Formula  Space group  Case  Functional  Remark  Result
InGaZnO4 in a low-density amorphous state at 5.24 g/cm³  -  O atom (bonded to 1 In, 1 Ga and 2 Zn at 1.85 to 2.19 Å), melt-quench model no. 5, without defects  HSE06 on r²SCAN geometries  such values missed their lab check; a learned potential made the glass  ¹⁷O quadrupole coupling C_Q (eQV_zz/h) -2.51 MHz
atomic H adsorbed on Ir(111)  -  -  r²SCAN+rVV10//rev-vdW-DF2  the same calculation in rev-vdW-DF2 missed its lab check  E_f [reference species: H2(g)] -0.62 eV
zircon-type HfSiO4  -  defect pair of a Hf monovacancy and H at an interstitial site, charge 0, spin 1/2, about C1 symmetry, nucleus: O with 1 Si at 1.61 Å and 2 Hf at 2.13 to 2.27 Å, 2.73 Å from the atom with the most spin  r²SCAN on HSE06 geometries  this charge is never the stable one  site spin magnetisation (Voronoi-cell integration) 0.036 electrons
elementary step CH2NH* + * → CHNH* + H* on W(110)  -  -  rev-vdW-DF2  not checked against measurements  surface reaction energy ΔE, each adsorbate in its own cell -0.67 eV
amorphous In-Ga-Zn oxide (In:Ga:Zn = 1:1:2)  -  In atom (neighbours O at 2.05, 2.09, 2.11, 2.14 and 2.18 Å; nearest metal Zn at 3.03 Å; 4.65 Å from the defect) at an O vacancy (charge +1; the missing O was bonded to 1 In and 2 Ga; nearest metals Ga at 1.8 Å, Ga at 1.8 Å, In at 2.3 Å, Zn at 3.1 Å and Ga at 3.4 Å)  r²SCAN  not checked against measurements; a learned potential made the glass; this method's Ga and In couplings were 30 to 70% too small in two measured radicals; the isotropic part lacks core polarization; this form is never the stable one in HSE06  A_iso(¹¹⁵In) 72.5 MHz; ¹¹⁵In hyperfine coupling tensor principal component (smallest in magnitude) 68.1 MHz; intermediate-magnitude principal value of the ¹¹⁵In hyperfine tensor 69.4 MHz; principal value of A(¹¹⁵In) with the largest magnitude 79.8 MHz
[WO(C6H6O7)(OH)2]⁰(aq)  -  distorted octahedral, singlet, ligand bound by 1 alcohol O and 2 carboxyl O, protonated at carboxyl O ×2; ligand, in any protonation state: citrate  ωB97M-V/SMD//B3LYP-D4 with no outer waters  -  Wiberg bond order from W to the ligand's alcohol O 0.79; lowest Wiberg bond index (WBI) among the W–carboxyl O bonds 0.17; greatest Wiberg BO of any W–O(carboxy) bond 0.51; W–oxo bond order (Wiberg) 1.81; lowest W–hydroxide bond order (Wiberg) 0.91; maximum tungsten–hydroxide bond order (Wiberg) 0.92
first intermediate of Zr–O bond scission in Zr(OH)3-OZr(OH)3 (ZrO2 cluster model) by aqueous H2PO4⁻  -  3 further explicit waters, etchant at 1 mol/L, a path on which the metal first binds the new group; at this point: with the bond whole and a new group other than water on the metal  ωB97M-V/SMD//B3LYP-D4  -  WBI(Zr–O_leaving) 0.86; intrinsic atomic orbital (IAO) charge on the Zr center 1.68 e; intrinsic atomic orbital (IAO) charge of the departing oxygen -0.84 e
initially bare Al(111), after adsorbing 3.6 O per nm²  -  removal of one surface atom as Al(g), 0.83 nm² cell  rev-vdW-DF2//r²SCAN+rVV10  not checked against measurements; an upper bound  minimum removal energy over the sites sampled, any ligands coming from the surface 4.30 eV
Sr2TiO4 member of the Ruddlesden-Popper homologous series  -  (001) film coherently strained to SrVO3, space group I4/mmm  r²SCAN+rVV10  not checked against measurements  average length of the bonds to strontium 2.650 Å; minimum Sr bond distance d_min 2.480 Å; Sr effective coordination number 8.8; largest strontium shift from the ideal position 0.05 Å; average length of the bonds to titanium 1.935 Å; minimum Ti bond distance d_min 1.909 Å
amorphous oxide of Ga and Zn in the atomic ratio 5:1  -  Ga atom (neighbours O at 1.90, 1.92, 1.93, 1.95 and 2.00 Å; nearest metal Ga at 2.89 Å; 2.28 Å from the defect) at an O vacancy (charge +2; the missing O was bonded to 1 Ga and 2 Zn; nearest metals Ga at 2.3 Å, Zn at 2.9 Å, Ga at 2.9 Å, Zn at 2.9 Å and Ga at 3.3 Å)  r²SCAN ΔSCF  not checked against measurements; a learned potential made the glass; without the cell's charged background, about 0.2 eV higher per unit of positive charge  Ga 2p core-level binding energy shift relative to the Ga average in the defect-free film 0.35 eV
gas-phase dissociation AsCl2(NEt2) → AsCl2 + NEt2  -  -  PBE0-D3(BJ)//ωB97X-D3(BJ)  not checked against measurements  BDE at 0 K 2.43 eV
bare Mo(110) slab  -  Cl atom (bonded to 3 Mo of the surface; one of 2 alike) of reacted SiCl2 (split into Si (on Mo) and 2 × Cl (on Mo)), coverage 0.89 × 10¹⁴ cm⁻²  RPBE ΔSCF on r²SCAN+rVV10 geometries  not checked against measurements; other products may be lower  Cl 2p3/2 binding energy shift relative to Cl bonded to Si in gas-phase SiCl2 (work function of the adsorbate-free surface added) -2.26 eV
RuCl(CO)* dissociation to RuCl* and CO* on the Al-terminated RuAl(100) surface at a precoverage of 5.6 C nm⁻²  -  surface cell area 1.07 nm²  harmonic transition-state theory on RPBE//rev-vdW-DF2  the surface itself rearranges; the layer rearranges into a higher form than its reference, and a lower one may exist; the barrier may be too high, as the path starts above the reactants' lowest state; the barrier may be too low, as DFT didn't follow the whole path  lg(k_fwd/s⁻¹) at 200 °C -3.5; lg(k_fwd/s⁻¹) at 300 °C -0.6; lg(k_fwd/s⁻¹) at 400 °C 1.3; log10(k_rev/s⁻¹) at 300 °C, per site at unit coverages 0.0
Co(0001) (clean surface)  -  reaction aniline → C6H6N* + H* (by C-H scission), 0.84 nm² supercell  r²SCAN+rVV10  -  dTS(C–H) of the bond cleaved in the reaction 1.77 Å; lower bound on the imaginary frequency of the transition state 885 cm^-1
reaction Ru(dmbd)(CO)3* → Ru(CH3C(CH)C(CH2)CH3)(CO)3* + H* on Ru/Si-terminated CsCl-type RuSi(110)  -  dmbd: 2,3-dimethylbutadiene  harmonic transition-state theory on RPBE//rev-vdW-DF2  the barrier may be too low, as DFT didn't follow the whole path; the reactant is unbound in this method, so this means little  lg(k_fwd/s⁻¹) at 200 °C 0.1; lg(k_fwd/s⁻¹) at 300 °C 2.3; lg(k_fwd/s⁻¹) at 400 °C 3.9
initially bare monoclinic HfO2(-111), after replacing 1.5 O per nm² by S  -  reaction O(surface) + H2S(g) → S(surface) + H2O(g), 1.31 nm² cell  r²SCAN+rVV10  not checked against measurements  average reaction energy from zero to this coverage -0.40 eV; interval-averaged reaction energy (coverage from 0.8/nm² to the current coverage) -0.32 eV
(-111) facet of monoclinic ZrO2 hydroxylated to 4.5 bridging OH sites per nm²  -  band of the symmetric Si-C stretch of CH3 bonded to Si (one mode per cell) at the reacting site after the step O-H* + SiMe3(NMe2) → O-SiMe3* + HNMe2, cell area 1.3 nm²  r²SCAN+rVV10  not checked against measurements; the product may have lower forms  IR band intensity per simulation cell (electric field along the surface normal) 0.2 km/mol
atomic H adsorbed on Ru(10-15) precovered with 13.3 O per nm²  -  1.35 nm² cell  r²SCAN+rVV10//rev-vdW-DF2  the same calculation in rev-vdW-DF2 missed its lab check on clean surfaces; the layer rearranges into a higher form than its reference, and a lower one may exist; the search may have missed a lower arrangement of the layer  E_f [reference species: H2(g)] 0.17 eV; shift in adsorption energy vs. the clean surface (positive if weaker) 0.92 eV
gaseous Ge(NH2)3  -  name: triamidogermanium  PBE0-D3(BJ)//ωB97X-D3(BJ)  not checked against measurements  ionisation energy (vertical) 7.24 eV; adiabatic ionization energy (AIE) 6.08 eV; EA_v 0.69 eV; adiabatic electron affinity (EA_a) 1.38 eV; anion vertical electron detachment energy (VEDE) 1.88 eV
F interstitial solute at the (101) TB in MnP-type NiSi  -  solute coverage of one atom per 1.01 nm²  GGA-PBEsol  not checked against measurements; the fracture surfaces are metastable  Δ(2γ_int) per solute atom in the Rice-Wang model, solute in the as-cleaved position (negative = embrittling) -2.71 eV
electron-attachment-induced SiH3 loss from gas-phase Bi(SiH3)2 giving Bi(SiH3)⁻  -  -  r²SCAN-D4//ωB97X-D3(BJ)  not checked against measurements  thermodynamic threshold (T = 0 K) 0.30 eV
β-Si3N4(0001) terminated with 6.0 Cl/nm² and 6.0 NH/nm²  -  reaction Cl* + SiMe3(NMe2) → NMe2* + SiMe3Cl (SiMe3(NMe2) = (dimethylamino)trimethylsilane), 1.50 nm² supercell  rev-vdW-DF2//r²SCAN+rVV10  r2SCAN+rVV10 missed its lab check on barriers; the saddle covers only part of the step  activation energy Ea referenced to the adsorbed state 3.54 eV; apparent barrier (transition state vs. separated reactants) 3.15 eV
Si(110) with a monolayer of H (one on each outermost Si atom)  -  etch step (*Si)SiF3 + H2O(g) → *SiH + SiF3(OH)(g) (H2O breaking the last Si-Si back bond; once the site has reacted with 2 HF), 1.25 nm² surface cell  transition-state theory on RPBE//r²SCAN+rVV10  r2SCAN+rVV10 missed its lab check on barriers  log10 of the forward rate per vacant site (s⁻¹) from the gas at a reactant partial pressure of 1 Torr and 25 °C -19.1; log10 of the forward rate per vacant site (s⁻¹) from the gas at a reactant partial pressure of 1 Torr and 250 °C -10.2; log10 of the forward rate per vacant site (s⁻¹) from the gas at a reactant partial pressure of 1 Torr and 600 °C -5.3
4H-SiC  -  defect pair of a P atom occupying a C lattice site and a C monovacancy, 4H polytype, charge +1, on the C site with 4 Si at 1.89 Å and the C site with 4 Si at 1.88 to 1.90 Å, atom: C with 4 Si at 1.89 to 1.96 Å, 3.0 Å from the defect  r²SCAN ΔSCF  such values missed their lab check  C 1s BE shift referenced to the same crystallographic site in the pristine host 0.62 eV; C 1s XPS chemical shift vs. the mean of all carbon sites in the defect-free crystal 0.65 eV; initial-state contribution to the C 1s core-level shift relative to the same site in the perfect crystal 0.82 eV; final-state contribution to the C 1s core-level shift relative to the same site in the perfect crystal -0.20 eV
O vacancy near the HfO2/SiO2/Si0.75Ge0.25(001) interface (Si0.75Ge0.25 strained to Si)  -  0.7 Å into the amorphous SiO2 from interface 1, the upper (001) face of Si0.75Ge0.25 against SiO2, total charge +1, reaction: among the atoms of Si-H-Si, a step that breaks Si-H and forms Si-Si and O-H  HSE06 + transition-state theory with a kT/h prefactor  one path at one site in one model; a more direct path may be much lower; not checked against measurements  log10 of the zero-point-energy-corrected forward reaction frequency in Hz (s⁻¹) at 125 °C -15.5; log10 of the zero-point-energy-corrected forward reaction frequency in Hz (s⁻¹) at 400 °C -3.7
α-quartz SiO2  P3221  B on Si's site next to a vacancy of O, charge 0, C1 symmetry, local vibrational mode: the 2nd highest of 4  HSE06 at r²SCAN's lattice  its lab check passed, but had no case like this  harmonic wavenumber 1365 cm^-1
product complex (PC) for the ligand exchange Ga(CH3)3(g) + BCl3(g) → Ga(CH3)2Cl(g) + BCl2CH3(g)  -  singlet state  PBE0-D3(BJ)//ωB97X-D3(BJ)  not checked against measurements  H_rel (298 K, separated reactants as zero) -133.6 kJ/mol
polar o-ZrO2 with 12.5% of the cations replaced by Al and 3.12% of the O sites left vacant as compensation  -  σ = 0, Zr28Al4O62 SQS (one configuration), homogeneous P reversal through Pbcm, O anions traversing the metal planes  r²SCAN+rVV10  not checked against measurements; the polar phase is strongly distorted  polarization switching barrier 159.7 meV per formula unit; total energy change on polarization reversal with the dopant configuration frozen 24.7 meV per formula unit; Ps = ΔP/2 along the c axis 80.1 μC cm⁻²
product complex of the gas-phase ligand exchange Al(N(CH3)2)3 + Al(CH3)3 → Al(N(CH3)2)2(CH3) + Al(N(CH3)2)(CH3)2  -  singlet state  ωB97X-D3(BJ)  -  Al-N bond length (bond that breaks during the reaction) 1.97 Å; Mayer bond order of the Al–N bond broken in the reaction 0.64; Al-C bond length (bond that breaks during the reaction) 3.87 Å; Mayer bond order of the Al–C bond broken in the reaction 0.00; d(Al–C) for the bond formed by the reaction 1.96 Å; Mayer bond order for the aluminum–carbon bond established in the course of the reaction 1.22
amorphous InGaZnO_x (In/Ga/Zn molar ratio 1/1/4)  -  O atom (neighbours Zn at 1.97 Å (which has 5 O), In at 2.09 Å (5 O), Zn at 2.10 Å (5 O), In at 2.22 Å (5 O); 2.57 Å from the defect) at interstitial H (charge 0; as H on metal; nearest metals Zn at 1.7 Å, In at 2.0 Å, Zn at 2.7 Å, In at 2.8 Å and Zn at 3.2 Å)  r²SCAN  a learned potential made the glass; the structure isn't a minimum in HSE06; this form is never the stable one in HSE06  one-third of the trace of the ¹⁷O hyperfine tensor -9.8 MHz; smallest-magnitude principal value of the ¹⁷O hyperfine tensor 7.2 MHz; intermediate-magnitude principal value of the ¹⁷O hyperfine tensor 7.3 MHz; ¹⁷O HFC tensor principal value of greatest magnitude -44.0 MHz
the gas-phase dissociative ionization e⁻ + Ni(CO)(PH3) → Ni(CO) + PH3⁺ + 2 e⁻  -  -  CCSD(T)//ωB97X-D3(BJ)  not checked against measurements; some of this molecule's thresholds have a large triples correction  thermodynamic threshold (T = 0 K) 11.36 eV
single Cu adatom at a B-type step on Cu(111) with 50% Mn in the edge row, at every other site  -  -  transition-state theory on RPBE with PBEsol's prefactor  the same calculation in r2SCAN+rVV10 missed its lab check on barriers; the added element's arrangement is assumed  periphery-diffusion hopping rate per path along the foot of the step at 25 °C 190000 s⁻¹; periphery-diffusion hopping rate per path along the foot of the step at 100 °C 5e+06 s⁻¹; periphery-diffusion hopping rate per path along the foot of the step at 250 °C 2.2e+08 s⁻¹; periphery-diffusion hopping rate per path along the foot of the step at 400 °C 1.7e+09 s⁻¹